Calculated properties

a mean-field microkinetic model on rev-vdW-DF2 (worse than guessing on published processes) run on thermal ALD-Ir on Ir(211) (precursor: Ir(MeCp)(chd), reactant: H2), doses: 10 Pa for 2 s then 100 Pa for 10 s, with 5 s purges, chd: 1,3-cyclohexadiene (remark: this model missed its lab check; every site acts as a step edge in the model; the precursor already loosens a ligand as it lands; the model has no sink for the precursor's carbon, so any that stays limits growth; by-products leave only because the model's crowding weakens their binding; self-limited growth, with solid C favoured; growth that counts as self-limited may still rise with the dose) finished: net growth per cycle of iridium at a deposition temperature of 300 °C = 0.91 atoms/nm²